MoCr2MnAl2 (P4mm), (101) surface, ending in 0.5 Mn (out of CrMn) over MoCr
functional: r2SCAN meta-GGA
work function: 3.9 eV